Simulation summary

DFT-HSE06 predicts that CaMgLa$_{2}$(110) surface in P4/mmm, no. 123 (d$_{slab}$ = 14.1 Å) has a density of electronic states g(E) within roughly 0.2 eV on either side of the Fermi level of 0.670 states/eV per atom.

DFT-PBEsol predicts that a (100) slab of Ag₂CuSnSe₄ in I4̄, No. 82 (11.7 Å thin film) has a density of electronic states g(E) within roughly 0.2 eV on either side of the Fermi level of 0.499 states/eV per atom.

r2SCAN+rVV10+SOC gives the (110) surface of W2IrPt in P4/mmm (5.8 Å film) (remark: doubtful) a density of electronic states g(E) within roughly 0.2 eV on either side of the Fermi level of 0.834 states/eV per atom.

DFT-r2SCAN gives Zr$_{4}$NS(110) surface in I4$_{1}$md, no. 109 (d$_{slab}$ = 8.4 Å) a density of electronic states g(E) within roughly 0.2 eV on either side of the Fermi level of 0.892 states/eV per atom.

DFT (LDA) predicts that a film, in (110) orientation, of ScPt$_{2}$In (roughly 7 Å in thickness, outermost In sites occupied by Sn) (remark: doubtful) has a density of electronic states g(E) within roughly 0.2 eV on either side of the Fermi level of 0.469 states/eV per atom.

DFT-r2SCAN gives TaCo$_{5}$Al$_{4}$ in P4/mmm, no. 123 a density of electronic states g(E) within roughly 0.2 eV on either side of the Fermi level of 0.348 states/eV per atom.

DFT-r2SCAN gives a film, in (010) orientation, of Ag$_{3}$O$_{4}$ (film thickness ~9 Å) a density of electronic states g(E) within roughly 0.2 eV on either side of the Fermi level of 0.583 states/eV per atom.

HSEsol gives the (110) surface of V3AsN in Cmcm (11.7 Å film) (remark: doubtful: the cells may differ in a second way, such as a distortion that only some of them made, so their differences needn't come from the stated change) a density of electronic states g(E) within roughly 0.2 eV on either side of the Fermi level of 0.381 states/eV per atom.